Calculated properties

We ran r2SCAN+U on K2Cu(CO3)2 [Fdd2] and found that its E_form is -1.70 eV atom⁻¹.

We ran DFT (r2SCAN) on PdAu2Sn4 [R-3m] and found that its modulus of rigidity is 16.6 GPa, its elastic modulus (E) is 46.8 GPa, its lateral contraction ratio ν is 0.41, its density is 10.1 g cm⁻³, its bulk modulus −V(∂P/∂V) is 84.7 GPa and its A^U is 0.29.